DFT (PBEsol) run on indium gallium aluminum phosphide (In₃Ga₃Al₂P₈) in P222, zinc on the aluminum site (Zn_Al), 1 in every 4 substituted finished: substitution energy = 1.28 eV
DFT (LDA) run on intermetallic Ti₂CoNi₃Al₁₀ in Amm2 finished: density of states within about 0.4 eV of the Fermi level = 0.376 states/eV per atom
HSEsol run on intermetallic AuAg₄In in P3m1 finished: density of states within about 0.2 eV of the Fermi level = 0.253 states/eV per atom
optPBE-vdW run on Zr₂Hf₃S₈Te₂ in Cm finished: density of states within about 0.4 eV of the Fermi level = 0.156 states/eV per atom